First-principles data

crystal & symmetry & case & functional & remark & result \\
\hline
OsW₃S₄ & P1̄ & - & r²SCAN+rVV10 & - & computed energy gap 0.00 eV \\
MgBeZn2Te4 & P3m1 & - & HSE06 & - & formation enthalpy -0.64 eV/atom \\
Zr4Ti3N7 & P-1 & Mo substituting for Ti (site 2 of 2), 1 in 6 & LDA & doubtful: it includes the strain energy of another functional's geometry & ΔE_sub 2.97 eV \\
BaNCOI (001) surface & Pnma & film 11.8 angstroms in thickness & r²SCAN & - & surface energy 0.33 J m-2 \\